## Ti2Cu3 in I4/mmm, (110) surface
r2SCAN results
surface energy: 1.8 J/m²

## antiperovskite Mg3SbN(310) slab
r2SCAN results
surface energy: 1.1 J/m²

## orthorhombic PdNa2S2(001) slab in Cmc21, no. 36
r2SCAN+rVV10 results
surface energy: 0.4 J/m²

## trigonal Ga3Fe2Mn4(0001) slab in P-3m1, no. 164
r2SCAN results
surface energy: 1.4 J/m²